First-principles data

β-Ga2O3/β-Al0.75In0.25GaO3 on β-Al0.75In0.25GaO3(−201) by a dielectric-dependent hybrid+SOC → electron barrier from β-Ga2O3 into β-Al0.75In0.25GaO3 0.546 eV, theoretical band gap of β-Ga2O3 5.038 eV, theoretical band gap of β-Al0.75In0.25GaO3 5.516 eV
Nb(110) on a CaF2(111) (fluorite type) substrate by r²SCAN+rVV10 (remark: this method failed a lab check: a work of adhesion's change between two substrates) → ideal work of separation (W_sep) 0.58 J/m², interfacial work of adhesion (bounded above by 2γ of the metal) 0.58 J/m², wetting angle θ 140 deg
orthorhombic Sb2Se3(100)/cubic PbS(100) stack by r²SCAN+rVV10 with HSE06 band edges → hole barrier from Sb2Se3 into PbS -1.03 eV
monoclinic TaSb2(10-1) on a fcc Ni(110) substrate by r²SCAN+rVV10 → separation work 2.54 J/m², shortest interfacial contact distance 2.40 Å, contact potential across the interface 0.58 eV